When the (001) facet of tetragonal scheelite BVO (8.7 Å thick layer) is calculated with PBEsol, the ionization potential is 7.15 eV.
When a neutral O vacancy (site 4 of 4) in Hf3ZrO8 (P2/m) (24-atom cell, from the pure elements) is calculated with PBEsol (remark: doubtful: it includes the strain energy of another functional's geometry), the energy of formation is 7.21 eV.
We ran MACE-MPA-0 (machine-learned potential) on NbHf2VO8 (C222) and found that its Debye temperature Θ_D from the average sound velocity is 345.5 K.
We ran HSE06@PBE on BiSbSeSTe (Cm) and found that its calculated electronic band gap is 1.15 eV.